Compound	Symmetry	System	Functional	Remark	Calculated minimum direct band gap [eV]	Strain energy per atom [meV/atom]	Uniaxial stress (+ tensile, − compressive) [GPa]
RbInSe	Cmcm	-1% uniaxial strain along [010]	DFT-HSE06	doubtful: the run may have ended in a false, metastable or unconverged electronic or spin state	0.451	0.430	-0.058